DFT results

1. PdRh (P4/mmm): r2SCAN meta-GGA resistivity from phonons at 300 K (in the basal plane) 8.549 μΩ cm, resistivity from phonons at 300 K (along c) 8.139 μΩ cm, electron-phonon coupling constant λ 0.418, electrons' mean free path at 300 K 5.795 nm